DFT results

crystal, case, functional, surface energy σ [J m⁻²]
demicheleite-(I) (BiSI), "(010) face, 6.2 Å thick layer", MACE-MPA-0+D3(BJ) (machine-learned potential), 0.55